1. rock-salt scandium monosulphide: DFT (LDA) bulk modulus B 119 GPa
2. cesium sodium lanthanum chloride (space group P4/mmm), P = 2 GPa: HSE06@PBE theoretical direct gap Eg,dir 5.335 eV
3. TaMo3S5Te3 (space group Pm), +1.6% uniaxial strain parallel to [100]: r2SCAN+D3(BJ) distance from sulfur to the furthest atom in its first coordination sphere 2.470 Å
4. Pd6Si2Ge (space group P-62m): SevenNet-0 (machine-learned potential) (remark: doubtful: it relaxed to a cell whose proportions differ from the given one's by over 8%) total energy with respect to the P-6-ordered phase 26.18 meV per atom